Simulation summary

r2SCAN+rVV10 run on organosilicate glass (SiCOH) with CH3/Si = 2/3 (Si27C18O45H54 model), reaction Si-O + HF → Si-F + H-O of one molecule with one Si-O bond, one 1.64 Å bond screened for a low transition-state energy, first shell of attacked Si: 3 O and 1 C, of leaving O: 2 Si at 127° from the bond, results at the TS geometry (remark: the glass is a bond-switching model) finished: Bader charge of the attacked Si = 3.13 e, Bader charge of the leaving O = -1.57 e, Bader charge of the molecule's F = -0.82 e, Bader charge of the transferred H = 0.70 e
r2SCAN+rVV10 run on amorphous Si40C44H60 (SiC:H, [H] = 42 at.%), reaction Si-C + H2 → Si-H + H-C of one molecule with one Si-C bond, at one 1.88 Å bond picked as typical, with the attacked Si bonded to 1 H and 3 C, and the leaving C to 2 H and 2 Si at angles of 108°, 111° and 112° to the bond, at the transition state (remark: the glass is a bond-switching model; other bonds change too) finished: Bader charge of the attacked Si = 2.68 e, Bader charge of the leaving C = -1.12 e, Bader charge of the molecule's attacking H = -0.56 e, Bader charge of the transferred H = 0.10 e
r2SCAN+rVV10 run on a-SiO2 with OH:Si = 1:6 (Si36O75H6 cell), reaction Si-O + H2 → Si-H + H-O of one molecule with one Si-O bond, single site picked for low TS energy, d(Si–O) = 1.64 Å, attacked Si coordination 4 O, leaving O coordination 2 Si, ∠Si–O–Si = 120°, results at the TS (remark: the glass is a bond-switching model) finished: Bader charge of the attacked Si = 3.22 e, Bader charge of the leaving O = -1.53 e, Bader charge of the molecule's attacking H = -0.50 e, Bader charge of the transferred H = 0.45 e
r2SCAN+rVV10 run on hydrogenated amorphous silicon carbonitride (SiCN:H) with 39% H (modelled as Si36N22C28H54), reaction Si-H + NH3 → Si-NH2 + H2 of one molecule with one Si-H bond, at one 1.49 Å bond picked as typical, with the attacked Si bonded to 1 H and 3 C, and the leaving H to 1 Si, with the molecule beside it, before it reacts (remark: the glass is a bond-switching model) finished: Bader charge of the attacked Si = 2.74 e, Bader charge of the leaving H = -0.68 e, Bader charge of the molecule's N = -1.19 e, Bader charge of the transferred H = 0.38 e
r2SCAN+rVV10 run on organosilicate glass (SiCOH) with CH2 as a quarter of its bridges (modelled as Si32C16O48H32), reaction Si-O + NH3 → Si-NH2 + H-O of one molecule with one Si-O bond, at one 1.62 Å bond picked as typical, with the attacked Si bonded to 4 O, and the leaving O to 2 Si at an angle of 144° to the bond, with the molecule beside it, before it reacts (remark: the glass is a bond-switching model) finished: Bader charge of the attacked Si = 3.27 e, Bader charge of the leaving O = -1.64 e, Bader charge of the molecule's N = -1.18 e, Bader charge of the transferred H = 0.38 e
r2SCAN+rVV10 run on amorphous SiOCN (hydrogen content 11 at.%, cell composition Si40O40N18C10H14), reaction Si-N + H2 → Si-H + H-N of one molecule with one Si-N bond, at one 1.71 Å bond picked as typical, with the attacked Si bonded to 1 O and 3 N, and the leaving N to 3 Si at angles of 117° and 135° to the bond, with the molecule beside it, before it reacts (remark: the glass is a bond-switching model) finished: Bader charge of the attacked Si = 3.13 e, Bader charge of the leaving N = -2.33 e, Bader charge of the molecule's attacking H = 0.06 e, Bader charge of the transferred H = -0.09 e
r2SCAN+rVV10 run on fluorinated silica glass (SiOF) at 7 at.% F (simulated as Si36F8O68), reaction Si-O + H2 → Si-H + H-O of one molecule with one Si-O bond, at one 1.63 Å bond picked for a low product, with the attacked Si bonded to 4 O, and the leaving O to 2 Si at an angle of 123° to the bond, in the product (remark: the glass is a bond-switching model) finished: Bader charge of the attacked Si = 3.12 e, Bader charge of the leaving O = -1.48 e, Bader charge of the molecule's attacking H = -0.64 e, Bader charge of the transferred H = 0.66 e
r2SCAN+rVV10 run on densified a-SiO2, reaction Si-O + HF → Si-F + H-O of one molecule with one Si-O bond, single site picked for low TS energy, d(Si–O) = 1.65 Å, attacked Si coordination 4 O, leaving O coordination 2 Si, ∠Si–O–Si = 123°, results at the TS (remark: the glass is a bond-switching model) finished: Bader charge of the attacked Si = 3.27 e, Bader charge of the leaving O = -1.59 e, Bader charge of the molecule's F = -0.81 e, Bader charge of the transferred H = 0.75 e
r2SCAN+rVV10 run on amorphous Si2N2O, reaction Si-O + HBr → Si-Br + H-O of one molecule with one Si-O bond, at one 1.63 Å bond picked as typical, with the attacked Si bonded to 2 O and 2 N, and the leaving O to 2 Si at an angle of 135° to the bond, in the product (remark: a learned potential made the glass) finished: Bader charge of the attacked Si = 3.05 e, Bader charge of the leaving O = -1.49 e, Bader charge of the molecule's Br = -0.71 e, Bader charge of the transferred H = 0.65 e
r2SCAN+rVV10 run on SiCO glass without hydrogen (carbon content 9 at.%, represented by Si42C10O64), reaction Si-C + HF → Si-F + H-C of one molecule with one Si-C bond, at one 1.97 Å bond picked for a low transition state, with the attacked Si bonded to 2 O and 2 C, and the leaving C to 4 Si at angles of 84°, 104° and 129° to the bond, with the molecule beside it, before it reacts (remark: the glass is a bond-switching model) finished: Bader charge of the attacked Si = 3.02 e, Bader charge of the leaving C = -2.68 e, Bader charge of the molecule's F = -0.80 e, Bader charge of the transferred H = 0.76 e
r2SCAN+rVV10 run on hydrogenated amorphous silicon carbon nitride (SiCN:H) with 21 at.% H (model composition Si46N32C26H28), reaction Si-N + NH3 → Si-NH2 + H-N of one molecule with one Si-N bond, at one 1.73 Å bond picked as typical, with the attacked Si bonded to 1 H, 2 N and 1 C, and the leaving N to 3 Si at angles of 123° and 126° to the bond, in the product (remark: the glass is a bond-switching model; other bonds change too; the attacked bond doesn't fully break) finished: Bader charge of the attacked Si = 2.93 e, Bader charge of the leaving N = -2.00 e, Bader charge of the molecule's N = -1.64 e, Bader charge of the transferred H = 0.39 e